First-principles data

C2/m In2Ge2O7(010) on Fd-3m C(111) by r2SCAN+rVV10 with HSE06 band edges → conduction-band edge of In₂Ge₂O₇ above that of C -3.55 eV
cubic TlBr(110)/trigonal SiO₂(10-10) heterostructure by r2SCAN+rVV10 with HSE06 band edges → conduction-band edge of TlBr above that of SiO₂ -3.55 eV